Simulation summary

Interstitial Pt in zinc-blende ZnSe (space group F-43m) was studied in G₀W₀@r²SCAN + r²SCAN relaxation energies (remark: a lower state may be missing; spin-orbit coupling matters here, and is left out; less sure for a partly filled d or f shell; the host's gap may be too narrow; not converged with the cell's size; not checked against measurements), where its E(0/+1) - E_VBM equals 0.80 eV.

Within r²SCAN, a C dopant on an O site complexed with a missing O atom (C_{O}–v_{O}) in beta-Ga2O3 (at O sites with 3 Ga neighbors (average 1.91 Å) and 4 Ga neighbors (average 2.01 Å), spin moment 1 μB in the +1 charge state and 0 μB in the 0 charge state, with the +1 charge state in a metastable structure) (remark: one charge is never the lowest (negative U); this method missed its lab check) is found to have an E(0/+1) - E_VBM of 1.61 eV and an E_CBM - E(0/+1) of 1.41 eV.

Within r²SCAN+rVV10 with HSE06 band edges + a hydrogenic model with r²SCAN's band mass, a Si dopant on a Sb site (Si_{Sb}) in ordered Ga0.5Al0.5Sb (space group P-4m2) (chemically ordered alloy) (remark: spin-orbit coupling matters here, and is left out; this method missed its lab check) is found to have an E(-1/0) - E_VBM of 0.02 eV and an E_CBM - E(-1/0) of 1.07 eV.

self-trapped holes (a peroxide at charge +2) in amorphous In-Ga-Zn oxide (In:Ga:Zn = 1:4:1) (mean over sites at the top of the valence band) was studied in r²SCAN (remark: a learned potential made the glass; not checked against measurements, and a related check on crystals missed), where its E(0/+2) - E_VBM equals -0.03 eV.

Within G₀W₀@r²SCAN + r²SCAN relaxation energies, an interstitial P atom (P_{i}) in ordered Mg0.25Zn0.75Se (space group P-43m) (chemically ordered alloy) (remark: a lower state may be missing; the guest may have taken a host atom's site; a charge may not be stable; an unsure finite-size correction; the host's gap may be too narrow; not converged with the cell's size; not checked against measurements) is found to have an E(+1/+3) - E_VBM of 0.43 eV.

Within DD-r²SCAN, a Na dopant on a Ga site (Na_{Ga}) in cubic GaAs (most favourable atomic arrangement for each defect charge) is found to have an E(-2/-1) - E_VBM of 0.51 eV, a pressure coefficient of the energy separation from the VBM up to the (-1/-2) level of 8 meV/GPa and a pressure coefficient of the (-1/-2) transition level relative to the conduction band, as depth below the CBM of 106 meV/GPa.

Pt adatom on freestanding monolayer 1T-HfSe2 was studied in dielectric-dependent range-separated hybrid r²SCAN (remark: depends on the cell's size; such values missed their lab check), where its E(0/+1) - E_VBM equals 0.32 eV, its E_CBM - E(0/+1) equals 1.73 eV and its charge-state transition energy E(+1/0) on the absolute vacuum scale equals -6.17 eV.

Within HSE06 on r²SCAN geometries, an extra Ni atom in OSG (SiCOH) with a CH3:Si ratio of 1:3 (mean of per-cell minimum-energy sites) (remark: not checked against measurements; the glass is a bond-switching model) is found to have an E(+1/+2) - E_VBM of 1.80 eV, an E(0/+1) - E_VBM of 4.77 eV and an E(-1/0) - E_VBM of 5.51 eV.

an extra Pd atom in amorphous Si3N4 (mean over cells' lowest sites) was studied in DD-PBE0 on r²SCAN geometries (remark: not checked against measurements; a learned potential made the glass; the guest binds to a flaw of the glass in some cells; charge or spin leaves the guest in some cells), where its E(-1/0) - E_VBM equals 3.28 eV.

An interstitial Si atom (Si_{i}) in alpha-quartz GeO2 (space group P3121) was studied in HSE (remark: a lower state may be missing; a charge may not be stable; the host's gap may be too narrow; the guest may have taken a host atom's site; this method missed its lab check), where its E(+3/+4) - E_VBM equals 1.27 eV, its E_CBM - E(+3/+4) equals 4.31 eV, its E(+2/+3) - E_VBM equals 1.39 eV and its E_CBM - E(+2/+3) equals 4.19 eV.

A Ca dopant on an Al site complexed with a Zn dopant on an Al site (Ca_{Al}–Zn_{Al}) in alpha-Al2O3 (space group R-3c) (most favourable atomic arrangement for each defect charge) was studied in DD-r²SCAN (remark: the pair may not be bound; its two charges lie on unlike sites or axes; not checked against measurements), where its E(-2/-1) - E_VBM equals 2.92 eV, its pressure coefficient of the energy separation from the VBM up to the (-1/-2) level equals 15 meV/GPa and its pressure coefficient of the (-1/-2) transition level relative to the conduction band, as depth below the CBM equals 35 meV/GPa.

Within DD-RSH-CAM, a Cr dopant on an Y site (Cr_{Y}) in trigonal YOF (remark: less sure for a partly filled d or f shell; the carriers may be the host's own; a charge may not be stable; the host's gap may be too wide; this method missed its lab check) is found to have an E(+2/+3) - E_VBM of 0.97 eV, an E_CBM - E(+2/+3) of 7.56 eV, an E(-2/-1) - E_VBM of 7.44 eV, an E_CBM - E(-2/-1) of 1.08 eV, an E(-3/-2) - E_VBM of 8.03 eV and an E_CBM - E(-3/-2) of 0.49 eV.

Cr adatom on freestanding monolayer 1T-HfS2 was studied in rev-vdW-DF2 (remark: such values missed their lab check), where its E(-1/0) - E_VBM equals 1.28 eV, its E_CBM - E(-1/0) equals -0.06 eV and its charge-state transition energy E(0/-1) on the absolute vacuum scale equals -5.24 eV.

N on O's site in amorphous In-Ga-Zn oxide (In:Ga:Zn = 2:2:1) (at an O site originally bonded to Ga at 1.85 Å, Ga at 1.86 Å, In at 2.25 Å) was studied in r²SCAN (remark: a learned potential made the glass; not checked against measurements, and a related check on crystals missed; one site in one model; includes a lasting rearrangement of the glass), where its E(-1/+1) - E_VBM equals 0.96 eV.

A Nb dopant on a Mg site (Nb_{Mg}) in ordered Mg0.75Cd0.25Te (space group P-43m) (chemically ordered alloy) was studied in DD-RSH-CAM (remark: spin-orbit coupling matters here, and is left out; less sure for a partly filled d or f shell), where its E(+1/+2) - E_VBM equals 0.35 eV, its E_CBM - E(+1/+2) equals 3.00 eV, its E(0/+1) - E_VBM equals 2.11 eV and its E_CBM - E(0/+1) equals 1.25 eV.

An Ag dopant on a Zr site (Ag_{Zr}) in ordered Hf0.5Zr0.5O2 (space group Cmmm) was studied in r²SCAN with HSE06 band edges (remark: less sure for a partly filled d or f shell; the host's gap may be too narrow), where its E(-2/-1) - E_VBM equals 2.02 eV, its E_CBM - E(-2/-1) equals 3.28 eV, its E(-3/-2) - E_VBM equals 2.69 eV and its E_CBM - E(-3/-2) equals 2.60 eV.

An interstitial Fe atom (Fe_{i}) in tetragonal MgF2 was studied in DD-RSH-CAM (remark: a lower state may be missing; less sure for a partly filled d or f shell; the host's gap may be too wide; the guest may have taken a host atom's site; this method missed its lab check), where its E(-2/-1) - E_VBM equals 13.91 eV and its E_CBM - E(-2/-1) equals 0.31 eV.

A Mo dopant on an Al site (Mo_{Al}) in luzonite-type Ga0.75Al0.25As (chemically ordered alloy) was studied in G₀W₀@r²SCAN + r²SCAN relaxation energies (remark: less sure for a partly filled d or f shell; not converged with the cell's size; not checked against measurements), where its E(-1/0) - E_VBM equals 1.41 eV.

Within HSE, a vanadium dopant on a Si site in β-SiC (spin-polarized, total moment 1 μB at charge state 0 and 2 μB at charge state -1) is found to have an E(-1/0) - E_VBM of 2.07 eV and an E_CBM - E(-1/0) of 0.16 eV.

A Pb dopant on a Cu site (Pb_{Cu}) in cuprite (Cu2O) was studied in HSE (remark: spin-orbit coupling matters here, and is left out), where its E(0/+1) - E_VBM equals 1.35 eV and its E_CBM - E(0/+1) equals 0.68 eV.

interstitial Ir in amorphous Na2Si2O5 (mean of per-cell minimum-energy sites) was studied in r²SCAN (remark: not checked against measurements; a learned potential made the glass), where its E(+2/+3) - E_VBM equals 0.56 eV, its E(+1/+2) - E_VBM equals 2.18 eV, its E(0/+1) - E_VBM equals 2.46 eV and its E(-1/0) - E_VBM equals 3.02 eV.

Within r²SCAN, a F dopant on an O site complexed with a Mg dopant on a Hf site (F_{O}–Mg_{Hf}) in ferroelectric orthorhombic HfO2 (most favourable atomic arrangement for each defect charge) (remark: one charge would lose its carrier to a band; not checked against measurements) is found to have an E(-3/-1) - E_VBM of 4.96 eV, a pressure coefficient of the energy separation from the VBM up to the (-1/-3) level of 18 meV/GPa and a pressure coefficient of the (-1/-3) transition level relative to the conduction band, as depth below the CBM of -7 meV/GPa.

Within DD-r²SCAN, a substitutional Au dopant complexed with a substitutional Ge dopant (Au_{Si}–Ge_{Si}) in Si-I (spin-polarized, total moment 2 μB at charge state +1 and 3 μB at charge state 0) (remark: the spin is unsure) is found to have an E(0/+1) - E_VBM of 0.22 eV and an E_CBM - E(0/+1) of 0.93 eV.

Within HSE, a Fe dopant on a Be site (Fe_{Be}) in wurtzite BeO (remark: less sure for a partly filled d or f shell; the host's gap may be too narrow; this method missed its lab check) is found to have an E(0/+1) - E_VBM of 3.40 eV, an E_CBM - E(0/+1) of 6.17 eV, an E(-1/0) - E_VBM of 6.70 eV, an E_CBM - E(-1/0) of 2.86 eV, an E(-2/-1) - E_VBM of 8.88 eV and an E_CBM - E(-2/-1) of 0.69 eV.

An interstitial Mo atom (Mo_{i}) in ordered Mg0.5Zn0.5Se (space group P-4m2) (chemically ordered alloy) was studied in DD-RSH-CAM (remark: a lower state may be missing; less sure for a partly filled d or f shell; this method missed its lab check), where its E(-1/0) - E_VBM equals 3.42 eV and its E_CBM - E(-1/0) equals 0.33 eV.

interstitial V in amorphous Si3N4 (mean of per-cell minimum-energy sites) was studied in DD-PBE0 on r²SCAN geometries (remark: not checked against measurements; a learned potential made the glass; the guest binds to a flaw of the glass in some cells), where its E(+2/+3) - E_VBM equals 1.42 eV and its E(0/+2) - E_VBM equals 2.42 eV.

Cl_ad on free-standing 1L 2H-MoS2 at ε_biax = −2% was studied in r²SCAN+rVV10 (remark: such values missed their lab check), where its E(0/+1) - E_VBM equals 0.19 eV, its E_CBM - E(0/+1) equals 1.84 eV, its charge-state transition energy E(+1/0) on the absolute vacuum scale equals -5.91 eV, its E(-1/0) - E_VBM equals 1.14 eV, its E_CBM - E(-1/0) equals 0.89 eV and its charge-state transition energy E(0/-1) on the absolute vacuum scale equals -4.96 eV.

Within DD-RSH-CAM, a Ge dopant on a S site (Ge_{S}) in stibnite Sb2S3 (substitutional on Wyckoff letter c (multiplicity 4), antimony coordination number 3, mean neighbour distance 2.75 Å) is found to have an E(+2/+4) - E_VBM of 0.69 eV, an E_CBM - E(+2/+4) of 1.12 eV, an E(0/+2) - E_VBM of 0.99 eV, an E_CBM - E(0/+2) of 0.83 eV, an E(-2/0) - E_VBM of 1.27 eV and an E_CBM - E(-2/0) of 0.55 eV.

An Y dopant on a Zr site complexed with an Y dopant on a Zr site (Y_{Zr}–Y_{Zr}) in m-ZrO2 (most favourable atomic arrangement for each defect charge) was studied in DD-r²SCAN (remark: the pair may not be bound; its two charges lie on unlike sites or axes; not checked against measurements), where its E(-2/0) - E_VBM equals 1.44 eV, its pressure coefficient of the energy separation from the VBM up to the (0/-2) level equals 8 meV/GPa and its pressure coefficient of the (0/-2) transition level relative to the conduction band, as depth below the CBM equals -6 meV/GPa.

Within HSE, a Co dopant on a Ta site (Co_{Ta}) in orthorhombic Ta3N5 (substitutional on Wyckoff letter c (multiplicity 4), nitrogen coordination number 6, mean neighbour distance 2.08 Å) (remark: less sure for a partly filled d or f shell; this method missed its lab check) is found to have an E(+3/+4) - E_VBM of 0.76 eV and an E_CBM - E(+3/+4) of 1.51 eV.

A Pt dopant on a Ga site (Pt_{Ga}) in zinc-blende GaP (space group F-43m) (spin-polarized, total moment 1 μB at charge state 0 and 0 μB at charge state -1) was studied in DD-r²SCAN (remark: the spin is unsure), where its E(-1/0) - E_VBM equals 0.97 eV and its E_CBM - E(-1/0) equals 1.39 eV.

A Ga dopant on an Al site complexed with a missing Al atom (Ga_{Al}–v_{Al}) in 2H-AlN (spin-polarized, total moment 2 μB at charge state +1 and 3 μB at charge state 0) was studied in DD-r²SCAN (remark: may be a broken-symmetry spin state), where its E(0/+1) - E_VBM equals 1.66 eV and its E_CBM - E(0/+1) equals 4.98 eV.